TaN(100) (cubic, clean, distorted), surface Ta atom (bonded to 5 N, and to N of the adsorbate; 0.4 Å below the adsorbate-free surface's top heavy atom; one of 2 alike) beside intact adsorbed W(NtBu)2(NMe2)2, surface coverage 0.65 nm⁻² by r2SCAN on r2SCAN+rVV10 geometries (remark: the thin slab distorts; the surface is metastable, as it has a lower form; at best metastable, as a reacted form is lower; a bond of the surface opens) -> Bader charge of Ta (ground state) 1.71 e, Bader charge of Ta (with the core hole, counting its charge) 1.19 e
TiB₂ (titanium boride) (P6/mmm, no. 191), Ta diffusing interstitially by r2SCAN meta-GGA -> Bader charge of Ta (at the transition state) 0.58 e, magnetic moment of Ta (at the transition state) 0 μB, relaxation volume (at the transition state) 27.6 Å³, shortest Ta-Ti distance (at the transition state) 1.98 Å, shortest Ta-B distance (at the transition state) 2.03 Å
clean (110) surface of tantalum, surface Ta atom (bonded to 10 Ta, and to B of the adsorbate; level with the adsorbate-free surface's top heavy atom; Ta-Ta 2.73 to 3.39 Å, Ta-adsorbate B 2.26 Å) beside reacted BCl3 (split into BCl (on Ta) and 2 × Cl (on Ta)), surface coverage 0.81 nm⁻² by r2SCAN on r2SCAN+rVV10 geometries (remark: other products may be lower) -> Bader charge of Ta (ground state) 0.10 e, Bader charge of Ta (with the core hole, counting its charge) -0.63 e
IrO2 (P42/mnm), Ta migration by the vacancy mechanism, on Ir's site, paired with a vacancy of Ir by r2SCAN meta-GGA -> Bader charge of Ta (in the lowest state) 2.95 e, magnetic moment of Ta (in the lowest state) 0 μB, relaxation volume (in the lowest state) 1.0 Å³, shortest Ta-O distance (in the lowest state) 1.83 Å